PBEsol predicts that In2Ga3P4As (R3m, no. 160) (remark: doubtful: the gap is so narrow that the bands may be inverted) has a harmonic average of the effective mass of holes over crystal directions of 0.141 m₀.